According to optB86b-vdW, L12 Pt3In has a ΔEf of -0.4 eV/atom.
At the PBEsol level, In4BN2Sb3 (space group #160) shows a ΔEf of 0.1 eV/atom.
According to PET-OMat-S (machine-learned potential), LaPd4Au (space group #65) has a ΔEf of -0.6 eV/atom.
At the r2SCAN+rVV10 level, ScZrO (space group P4/nmm) shows a ΔEf of -2.1 eV/atom.
At the LDA level, ordered NbTiGe0.5Si0.5 (space group #99) shows a ΔEf of -0.6 eV/atom.
At the r2SCAN level, ordered In0.25Al0.75P0.75As0.25 (space group #156) shows a ΔEf of -0.6 eV/atom.
At the TM level, Zr2GeSi2 (space group #15) (remark: doubtful: it includes the strain energy of another functional's geometry) shows a ΔEf of -0.8 eV/atom.
At the PBEsol level, TiWCAs (space group #186) shows a ΔEf of -0.6 eV/atom.
At the r2SCAN level, SrB2S4 (space group #66) shows a ΔEf of -1.1 eV/atom.
According to PET-OMat-S (machine-learned potential), ZrPtNiGa (space group #187) has a ΔEf of -0.8 eV/atom.
According to PBEsol, ZnV2Te4 (space group #12) has a ΔEf of -0.3 eV/atom.
At the r2SCAN+D3(BJ) level, CdCl2-type NiO2 shows a ΔEf of -0.9 eV/atom.
According to rSCAN, BaPt4Zn (space group #216) (remark: doubtful: it includes the strain energy of another functional's geometry) has a ΔEf of -0.4 eV/atom.
According to PBEsol, LaInAlGe2 (space group #156) has a ΔEf of -0.4 eV/atom.
According to r2SCAN, La2CaAl (space group #123) has a ΔEf of -0.2 eV/atom.
According to optB88-vdW, Sr2IrNi (space group #160) (remark: doubtful: it includes the strain energy of another functional's geometry) has a ΔEf of -0.2 eV/atom.